Simulation summary

Calculations on interstitial Fe in monoclinic HfO2 (space group P21/c) (charge -1, spin 1/2, about C1 symmetry, nucleus: O with 1 Fe at 2.02 Å and 3 Hf at 2.11 to 2.15 Å, 2.02 Å from the atom with the most spin) with DD-PBE0 on HSE06 geometries yield a ¹⁷O hyperfine coupling (Axx + Ayy + Azz)/3 of -13.6 MHz, an axial component of the ¹⁷O hyperfine tensor, (A∥ − A_iso)/2 of -2.28 MHz, an electric quadrupole interaction constant eQV_zz/h of O-17 of -1.61 MHz and a Voronoi atomic spin population ρ of 0.008 electrons. With DD-PBE0 on HSE06 geometries, we obtain for Mg_Si–C_Si in α-quartz SiO2 (space group P3221, No. 154) (charge -1, spin 1/2, about C1 symmetry, nucleus: O with 1 Si at 1.66 Å, with the most spin) a ¹⁷O hyperfine coupling (Axx + Ayy + Azz)/3 of -49.8 MHz, an axial component of the ¹⁷O hyperfine tensor, (A∥ − A_iso)/2 of -138 MHz, an electric quadrupole interaction constant eQV_zz/h of O-17 of -15.9 MHz and a Voronoi atomic spin population ρ of 0.951 electrons.